Calculated properties

La6Sb3SeTe2 in C2/m | r2SCAN+rVV10 | Fermi-level density of states g(EF) in the presence of SOC 0.41 per eV per atom
Mg6MnPt5 in Immm | r2SCAN | Fermi-level density of states g(EF) in the presence of SOC 0.25 per eV per atom | E_coh (SOC) 4.02 eV per atom